Simulation summary

HSE03 run on CaAuCuGe2 (I-4m2), (100)-oriented surface, slab thickness = 8.5 Å (remark: doubtful: it includes the strain energy of another functional's geometry) finished: γ_surf = 0.94 J m-2
GGA-PBEsol run on AlGaSSe2 (Cc) (remark: doubtful: it relaxed to a cell whose proportions differ from the given one's by over 8%) finished: bulk elastic modulus = 32 GPa
r²SCAN run on Mg2HgZn2Se5 (I-4m2) finished: mean atomic volume = 25.4 Å3/atom
GGA-PBEsol run on Ba2PbB6O12 (R-3), neutral vacant B site, 42 atoms/cell finished: total spin magnetic moment of the cell = 1 Bohr magnetons, largest single-site spin moment (m_max) = 0.327 Bohr magnetons
r2SCAN+rVV10 run on Cs3MnI5 (I4/mcm), neutral I interstitial, 36-atom cell, from the pure elements (remark: doubtful: it includes the strain energy of another functional's geometry) finished: formation energy E_f = 0.20 eV
HSE run on In4SnTe5 (I4/mmm), (100)-oriented surface, slab thickness = 4.4 Å finished: calculated minimum vertical band gap = 1.228 eV
HISS run on Pt3Si (C2/m) finished: calculated electronic band gap = 0.00 eV
GGA-PBEsol run on SnGe11 (Pm), neutral interstitial O, Sn-rich limit, 24-atom supercell finished: formation energy E_f = -1.57 eV
PBEsol+SOC run on half-Heusler HfRuSb finished: electronic DOS in a window of about ±0.4 eV centered on the Fermi energy = 1.038 states/eV per atom
r2SCAN+SOC run on Hf2Ta5NbC6 (R3m), middle pair finished: electronic DOS in a window of about ±0.4 eV centered on the Fermi energy = 0.379 states/eV per atom
GGA-PBEsol run on Ir3Rh15Al16Ga2 (C2/m), dopants far apart finished: electronic DOS in a window of about ±0.4 eV centered on the Fermi energy = 0.355 states/eV per atom, binding energy Eb of the defect pair (negative for attraction) = 0.003 eV
HSE run on MgTeMoO6 (P21212), atomically thin sheet, 1 ML finished: electron affinity (EA) = 4.47 eV
r²SCAN run on Ni5Al3 (Cmmm) (remark: doubtful: it includes the strain energy of another functional's geometry) finished: E_f = -0.57 eV/atom
r²SCAN run on TlBi2Cl7 (P-1), neutral vacant Cl site (site 2 of 7), 40-atom cell, μi = μi(pure element) (remark: doubtful: it includes the strain energy of another functional's geometry) finished: formation energy E_f = 2.72 eV
r²SCAN run on In5Al (Cmmm) finished: a-axis length = 5.097 Å, cell length b = 13.30 Å, c-axis lattice parameter = 4.388 Å
r²SCAN run on Sr2ZnAl3 (Cm), (010) surface, 11.7 Å film finished: avg. NN distance rNN = 2.877 Å, vertical distance between the film's topmost and bottommost nuclei = 9.891 Å, minimum interatomic distance = 2.646 Å
GGA-PBEsol run on V4InGaC2 (P-6m2), (11-20)-oriented surface, slab thickness = 5.9 Å finished: work function Φ = 3.93 eV
PET-OMat-S (machine-learned potential) run on Sc5IrPt4 (P4/mmm), (101) surface, 12.8 Å film finished: γ_surf = 1.59 J m-2
SCAN run on Mn2Ru4SbAs (P4/mmm) finished: electronic DOS in a window of about ±0.4 eV centered on the Fermi energy = 0.505 states/eV per atom, spin polarisation near the Fermi level = 89.99 %, largest single-site spin moment (m_max) = 3.717 Bohr magnetons
MS-B86bl run on Ti3WAl2C2 (P3m1) (remark: doubtful: it includes the strain energy of another functional's geometry) finished: E_f = -0.61 eV/atom
GGA-PBEsol run on IrCuAl2 (Cmme), neutral Cu-on-Al antisite (14-fold site), 32-atom cell finished: electronic DOS in a window of about ±0.4 eV centered on the Fermi energy = 0.191 states/eV per atom
GGA-PBEsol run on EuPdGe3 (I4mm) finished: largest single-site spin moment (m_max) = 6.755 Bohr magnetons
r²SCAN run on Rb2NiBr5 (I4mm) finished: mean atomic volume = 34.4 Å3/atom
GGA-PBEsol run on MgHf2S4 (C2/m), (001) surface, 11.0 Å film finished: work function Φ = 4.92 eV
r²SCAN run on ScPt2Zn (P4/mmm), (110) surface, 9.3 Å film finished: electronic DOS in a window of about ±0.2 eV centered on the Fermi energy = 0.306 states/eV per atom
r²SCAN run on Ti2Cr2C3N (R-3m), (11-20)-oriented surface, slab thickness = 7.3 Å finished: work function Φ = 4.27 eV
GGA-PBEsol run on AuBiO2, (001) film, about 12 Å thick (on the ordered crystal's own axes), with As for the outermost Bi finished: IP = 5.48 eV
BLYP run on Co4PtAl5 (P4/mmm) finished: electronic DOS in a window of about ±0.4 eV centered on the Fermi energy = 0.421 states/eV per atom
HSE run on Mg6Hg4SeSTe8 (Pm) finished: formation energy referenced to the R3m phases of Mg3Hg2STe4 and Mg3Hg2SeTe4 = -0.864 meV per atom
GGA-PBEsol run on chalcopyrite CdSiP2 finished: calculated largest gap near EF = 1.242 eV, calculated gap between the highest occupied and lowest unoccupied levels = 1.242 eV [measured: band gap 2.2 eV (chalcopyrite, 0 K)]
HSE run on Au3Cu (R-3m), (11-20)-oriented surface, slab thickness = 5.7 Å finished: calculated electronic band gap = 0.00 eV [measured: bulk Au3Cu (ordered L1_2, Pm-3m): band gap 0 eV (metallic, no gap)]
r2SCAN+D3(BJ)-ATM run on AgSn5Sb4 (I4/mmm), (100) surface, 12.0 Å film (remark: doubtful) finished: work function Φ = 4.54 eV